- monoclinic zirconium oxide, carbon–titanium defect pair (C_O–Ti_Zr), charge +1, spin 1/2, on the O site with 3 Zr at a mean 2.09 Å, about C1 symmetry, nucleus: Zr with 7 O at 2.03 to 2.38 Å, 3.16 Å from the atom with the most spin: HSE06 (remark: hardly checked against measurements for such a metal; this charge is never the stable one; the isotropic part lacks core polarization) b(⁹¹Zr) (axial hf coupling, A∥ = a + 2b) -2.43 MHz
- hafnium zirconate [Pc, #7], aluminum–tantalum defect pair (Al_Hf–Ta_Hf), polar orthorhombic phase, Hf and Zr in alternate (001) planes, charge +1, spin 1/2, about C1 symmetry, nucleus: Zr with 7 O at 2.01 to 2.37 Å, 2.37 Å from the atom with the most spin: DD-PBE0 on HSE06 geometries (remark: the isotropic part lacks core polarization) b(⁹¹Zr) (axial hf coupling, A∥ = a + 2b) -0.50 MHz
- monoclinic HfO2 [P21/c], La on Hf's site next to Zr on Hf's site, charge +2, spin 3/2, about C1 symmetry, nucleus: Zr with 7 O at 2.05 to 2.19 Å, part of the defect, 7.86 Å from the atom with the most spin: PBEsol on HSE06 geometries (remark: the isotropic part lacks core polarization) b(⁹¹Zr) (axial hf coupling, A∥ = a + 2b) -0.12 MHz
- tetragonal zirconium orthosilicate [I41/amd, #141], fluorine dopant on an oxygen site, charge 0, spin 1/2, about Cs symmetry, nucleus: Zr with 8 O at 2.12 to 2.31 Å, 3.63 Å from the atom with the most spin: DD-PBE0 on HSE06 geometries (remark: hardly checked against measurements for such a metal; this charge is never the stable one; the orbital term is left out, and may be large; the isotropic part lacks core polarization) b(⁹¹Zr) (axial hf coupling, A∥ = a + 2b) -0.72 MHz
- beta-gallia, lithium–zirconium defect pair (Li_Ga–Zr_Ga), charge +1, spin 1, on the Ga site with 4 O at a mean 1.84 Å and the Ga site with 6 O at a mean 2.00 Å, about C1 symmetry, nucleus: Zr with 6 O at 2.03 to 2.17 Å, part of the defect, 4.85 Å from the atom with the most spin: r2SCAN on HSE06 geometries (remark: the isotropic part lacks core polarization; in a test radical the isotropic part was over 25% off the all-electron value) b(⁹¹Zr) (axial hf coupling, A∥ = a + 2b) -0.04 MHz
- cubic yttrium(III) oxide [Ia-3, #206], zirconium–hydrogen defect pair (Zr_Y–H_i), charge -1, spin 1/2, on the Y site with 6 O at a mean 2.28 Å, about C1 symmetry, nucleus: Zr with 6 O at 2.15 to 2.26 Å, part of the defect and with the most spin: DD-PBE0 on HSE06 geometries (remark: hardly checked against measurements for such a metal; the orbital term is left out, and may be large; the isotropic part lacks core polarization) b(⁹¹Zr) (axial hf coupling, A∥ = a + 2b) -9.88 MHz